Computed values

| Compound | Space group | Functional | Lowest ω<sub>opt</sub>(Γ) (< 0 if imaginary) [cm^-1] |
|---|---|---|---|
| tetragonal PdTa | #123 | BEEF-vdW | 121.8 |